First-principles data

- ordered BaMo0.5W0.5O4 in I-4, No. 82: GGA-PBEsol (remark: doubtful: it includes the strain energy of another functional's geometry) E_mix (ref. BaWO4 and BaMoO4, both I41/a) 0.735 meV atom⁻¹
- NiMg3F8 in P2/m, No. 10: GGA-PBEsol (remark: doubtful) computed energy gap between occupied and unoccupied states 1.414 eV
- HfTaSi2 in R-3m, (11-20) surface, 7.3 Å film: GGA-PBEsol electronic density of states near the Fermi level (within about 0.2 eV) 0.539 states/eV per atom
- Ga4PtRhLi2 in R-3m, No. 166, neutral C interstitial (C_i), 32-atom cell: vdW-DF2 electronic density of states near the Fermi level (within about 0.4 eV) 0.304 states/eV per atom